Calculated properties

HSE06 hybrid DFT run on Re3Si (Pm-3n) finished: atomic volume = 14.0 A^3/atom